Calculated properties

| crystal | symmetry | method | result |
|---|---|---|---|
| Cs2PdS2 | Immm, No. 71 | r2SCAN+rVV10 | cell volume per atom 28.5 Å^3/atom |
| MgC2O4 | P21/c | r²SCAN | theoretical smallest valence-to-conduction band separation at the same k-point 4.01 eV |